In the lab, BN (hexagonal, P63/mmc) shows a thermal conductivity of 3 W/(m K) (along c, approximate value). At the r2SCAN+rVV10 level, w-boron nitride (#186) (temperature: 300, grain: 20) shows a lattice thermal conductivity along c at 300 K by the Boltzmann equation in r2SCAN of 635.34 W/(m K).